## Ba2YInSe5 in Cmc21
LDA results
conduction-band effective mass: 0.20 m_0